Simulation summary

* ZrNbCN (space group No. 160), constrained to the HfZrCN lattice: GGA-PBEsol D(E) averaged from about 0.2 eV below to about 0.2 eV above E_F 0.347 states/eV per atom, mean magnitude of the group velocity on the Fermi surface 6.383 10⁵ m/s
* NbAsBr, isolated sheet: GGA-PBE D(E) averaged from about 0.2 eV below to about 0.2 eV above E_F 1.024 states/eV per atom
* Ga3InCu4O8 (space group No. 164), biaxially strained by -1.5% in the (0001) plane: GGA-PBE calculated smallest direct gap 1.029 eV
* Co9NbTa2 (space group No. 164): GGA-PBEsol D(E) averaged from about 0.4 eV below to about 0.4 eV above E_F 1.083 states/eV per atom